Calculated properties

A nearest-neighbor O$_\text{i}$–Zr$_\text{Si}$ pair in quartz (silicon dioxide) [P3$_{2}$21, trigonal] (charge +2, spin 1, about C1 symmetry, nucleus: O with 2 Si at 1.61 to 1.62 Å, 2.57 Å from the atom with the most spin) was studied in PBEsol on HSE06 geometries, where its isotropic ¹⁷O hyperfine constant A$_{iso}$ equals -1.41 MHz, its A$_{dip}$(¹⁷O) (A∥ = A$_{iso}$ + 2A_dip) equals -2.14 MHz, its oxygen-17 quadrupole coupling constant (QCC) equals -5.08 MHz and its atomic spin population (Voronoi partitioning) equals 0.022 electrons.

Within r²SCAN on HSE06 geometries, a Mo$_\text{Hf}$ center in m-hafnium dioxide (charge -2, spin 1, about C1 symmetry, nucleus: O with 3 Hf at 2.07 to 2.12 Å, 2.65 Å from the atom with the most spin) (remark: this charge is never the stable one; in a test radical the isotropic part was over 25% off the all-electron value) is found to have an isotropic ¹⁷O hyperfine constant A$_{iso}$ of -21.0 MHz and an A$_{dip}$(¹⁷O) (A∥ = A$_{iso}$ + 2A_dip) of -3.02 MHz.

Within HSE06, a Zn$_\text{Al}$ center in α-aluminium oxide [R-3c, rhombohedral] (charge 0, spin 1/2, about C1 symmetry, nucleus: O with 3 Al at 1.85 to 1.96 Å and 1 Zn at 1.92 Å, 3.94 Å from the atom with the most spin) is found to have an isotropic ¹⁷O hyperfine constant A$_{iso}$ of -26.7 MHz, an A$_{dip}$(¹⁷O) (A∥ = A$_{iso}$ + 2A_dip) of -29.3 MHz, an oxygen-17 quadrupole coupling constant (QCC) of -4.23 MHz, an EFG asymmetry parameter η of 0.70, an atomic spin population (Voronoi partitioning) of 0.172 electrons and a l = 0 projected spin population in the atom's PAW sphere of 0.005 electrons.

Within r²SCAN on HSE06 geometries, a C$_\text{O}$ center in zinc(II) oxide (ZnO) (charge -1, spin 1/2, about C1 symmetry, nucleus: O with 4 Zn at 1.95 to 2.03 Å, 3.22 Å from the atom with the most spin) (remark: in a test radical the isotropic part was over 25% off the all-electron value) is found to have an isotropic ¹⁷O hyperfine constant A$_{iso}$ of -17.3 MHz and an A$_{dip}$(¹⁷O) (A∥ = A$_{iso}$ + 2A_dip) of -4.95 MHz.

An Al$_\text{Ti}$ center in rutile titania [P4$_{2}$/mnm, tetragonal] (charge +1, spin 1, about Cs symmetry, nucleus: O with 2 Ti at 1.90 to 2.01 Å and 1 Al at 1.91 Å, 2.68 Å from the atom with the most spin) was studied in DD-PBE0 on HSE06 geometries, where its isotropic ¹⁷O hyperfine constant A$_{iso}$ equals -5.71 MHz, its A$_{dip}$(¹⁷O) (A∥ = A$_{iso}$ + 2A_dip) equals 2.53 MHz and its atomic spin population (Voronoi partitioning) equals 0.056 electrons.

A V$_\text{O}$ center in α-quartz germanium oxide (charge +1, spin 1/2, about C1 symmetry, nucleus: O with 2 Ge at 1.74 to 1.77 Å, 1.77 Å from the atom with the most spin, the lower in isotropic coupling's size of 2 such) was studied in r²SCAN on HSE06 geometries (remark: this charge is never the stable one; in a test radical the isotropic part was over 25% off the all-electron value), where its isotropic ¹⁷O hyperfine constant A$_{iso}$ equals -32.0 MHz and its A$_{dip}$(¹⁷O) (A∥ = A$_{iso}$ + 2A_dip) equals -22.9 MHz.

A Mg$_\text{Ga}$ center in beta-gallia [C2/m, monoclinic] (charge 0, spin 1/2, on the Ga site with 6 O at a mean 2.00 Å, about C1 symmetry, nucleus: O with 3 Ga at 1.84 to 1.96 Å, 3.05 Å from the atom with the most spin) was studied in HSE06, where its isotropic ¹⁷O hyperfine constant A$_{iso}$ equals -3.78 MHz, its A$_{dip}$(¹⁷O) (A∥ = A$_{iso}$ + 2A_dip) equals -3.89 MHz, its oxygen-17 quadrupole coupling constant (QCC) equals 4.73 MHz, its EFG asymmetry parameter η equals 0.45, its atomic spin population (Voronoi partitioning) equals 0.020 electrons and its l = 0 projected spin population in the atom's PAW sphere equals 0.001 electrons.

A nearest-neighbor F$_\text{i}$–Si$_\text{Ga}$ pair in IGZO (InGaZnO$_{4}$) [P2/m, monoclinic] (Ga and Zn ordered in rows, charge +1, spin 1/2, about C1 symmetry, nucleus: O with 1 Ga at 1.82 Å and 1 Zn at 2.00 Å, with the most spin) was studied in HSE06 (remark: a lower, rearranged state exists), where its isotropic ¹⁷O hyperfine constant A$_{iso}$ equals -43.5 MHz, its A$_{dip}$(¹⁷O) (A∥ = A$_{iso}$ + 2A_dip) equals -100 MHz, its oxygen-17 quadrupole coupling constant (QCC) equals -9.67 MHz, its EFG asymmetry parameter η equals 0.77, its atomic spin population (Voronoi partitioning) equals 0.622 electrons and its l = 0 projected spin population in the atom's PAW sphere equals 0.010 electrons.

Within HSE06, a nearest-neighbor H$_\text{i}$–H$_\text{i}$ pair in HZO (HfZrO$_{4}$) [Pc, monoclinic] (polar orthorhombic phase, Hf and Zr in alternate (001) planes, charge -1, spin 1/2, about C1 symmetry, nucleus: O with 1 H at 2.13 Å, 2 Hf at 2.13 to 2.20 Å and 2 Zr at 2.13 to 2.33 Å, 4.6 Å from the atom with the most spin) (remark: this charge is never the stable one) is found to have an isotropic ¹⁷O hyperfine constant A$_{iso}$ of -16.6 MHz, an A$_{dip}$(¹⁷O) (A∥ = A$_{iso}$ + 2A_dip) of -5.54 MHz, an oxygen-17 quadrupole coupling constant (QCC) of -1.05 MHz, an EFG asymmetry parameter η of 0.75, an atomic spin population (Voronoi partitioning) of 0.036 electrons and a l = 0 projected spin population in the atom's PAW sphere of 0.002 electrons.

Within r²SCAN on HSE06 geometries, a Si$_\text{Zr}$ center in monoclinic zirconium oxide [P2$_{1}$/c, monoclinic] (charge -1, spin 1/2, about C1 symmetry, nucleus: O with 3 Zr at 2.08 to 2.18 Å, 2.69 Å from the atom with the most spin) (remark: in a test radical the isotropic part was over 25% off the all-electron value) is found to have an isotropic ¹⁷O hyperfine constant A$_{iso}$ of -27.3 MHz and an A$_{dip}$(¹⁷O) (A∥ = A$_{iso}$ + 2A_dip) of -3.32 MHz.